Computed values

Calculations on MoCl5 adsorbed on a full inhibitor layer of butyltrihydroxysilane (bound by Si(nBu)(OH)3 + NH2* → SiC4H11O3* + NH3; 3.4 per nm²) on amorphous Si3N4 with 4.3 NH2 and 4.3 NH per nm² (1.16 nm² cell, gas at 10 Pa) with transition-state theory on HSE06-D3(BJ)//r²SCAN+rVV10 (remark: not checked against measurements; its electronic state is in doubt; one patch of a glass that a learned potential made; the slab has a lower form; with estimated vibrations) yield a log10(equilibrium coverage) of the molecularly adsorbed species at 400 °C, as a fraction of sites and with reactions neglected of -8.5.
Calculations on bis(ethylbenzene)molybdenum adsorbed on (101) face of α-cristobalite (SiO2) bearing 4.9 chlorine atoms per square nanometer (A = 1.63 nm², P = 10 Pa) with transition-state theory on rev-vdW-DF2//r²SCAN+rVV10 (remark: not checked against measurements) yield a log10(equilibrium coverage) of the molecularly adsorbed species at 250 °C, as a fraction of sites and with reactions neglected of -9.4.
With transition-state theory on r²SCAN+rVV10, we obtain for RuO4 adsorbed on a full inhibitor layer of 1-hexyne (bound by BuCCH → C6H9* + ½ H2; 5.6 per nm²) on bare TiN(100) (1.78 nm² cell, gas at 10 Pa) (remark: not checked against measurements; it binds more strongly between the inhibitors; its electronic state is in doubt; the adsorbed precursor is ionized, so this holds only at about one per cell; with estimated vibrations) a log10(equilibrium coverage) of the molecularly adsorbed species at 250 °C, as a fraction of sites and with reactions neglected of -4.4.
Calculations on Hf(NO3)4 adsorbed on a full inhibitor layer of bis(dimethylamino)dimethylsilane (bound by SiMe2(NMe2)2 + H* → SiC4H12N* + C2H7N; 1.7 per nm²) on amorphous HfO2 with 6.7 OH per 100 Å² of surface (A = 1.19 nm², P = 10 Pa) with transition-state theory on r²SCAN+rVV10 (remark: not checked against measurements; one patch of a glass that a learned potential made; with estimated vibrations) yield a log10(equilibrium coverage) of the molecularly adsorbed species at 250 °C, as a fraction of sites and with reactions neglected of -8.6.
Calculations on H2O adsorbed on a full inhibitor layer of 3-hexyne (bound by hexyne → C6H9* + ½ H2; 3.4 per nm²) on bare (0001) face of cobalt (A = 1.47 nm², P = 10 Pa) with transition-state theory on rev-vdW-DF2//r²SCAN+rVV10 (remark: r2SCAN+rVV10 missed its lab check on layers' densities and losses) yield a log10(equilibrium coverage) of the molecularly adsorbed species at 250 °C, as a fraction of sites and with reactions neglected of -8.0.
Calculations on tetrakis(dimethylamido)hafnium adsorbed on a full inhibitor layer of butanethiol (bound by BuSH → C4H9S* + ½ H2; 5.9 per nm²) on bare (100) face of copper (A = 1.01 nm², P = 10 Pa) with transition-state theory on rev-vdW-DF2//r²SCAN+rVV10 (remark: not checked against measurements; with estimated vibrations) yield a log10(equilibrium coverage) of the molecularly adsorbed species at 250 °C, as a fraction of sites and with reactions neglected of -10.2.
Calculations on tricarbonyl(trimethylenemethane)ruthenium adsorbed on a full inhibitor layer of (dimethylamino)dimethyl(octyl)silane (bound by SiMe2(nOct)(NMe2) → SiC12H28N* + ½ H2; 1.9 per nm²), less one molecule per cell, on bare (0001) face of ruthenium (A = 1.57 nm², P = 10 Pa) with transition-state theory on rev-vdW-DF2//r²SCAN+rVV10 (remark: not checked against measurements; it binds more strongly between the inhibitors; the reference layer relaxed to a lower form; with estimated vibrations) yield a log10(equilibrium coverage) of the molecularly adsorbed species at 250 °C, as a fraction of sites and with reactions neglected of -11.1.
With transition-state theory on HSE06-D3(BJ)//r²SCAN+rVV10, we obtain for (1-ethyl-1,4-cyclohexadiene)(ethylbenzene)ruthenium adsorbed on amorphous WO3 with an OH density of 4.1 nm⁻², as a model of native W oxide (A = 1.46 nm², P = 10 Pa) (remark: not checked against measurements; an electron probably moves on adsorption; crowded by its periodic images; its electronic state is in doubt; one patch of a glass that a learned potential made; the adsorbed molecule is an ion) a log10(equilibrium coverage) of the molecularly adsorbed species at 250 °C, as a fraction of sites and with reactions neglected of -3.9.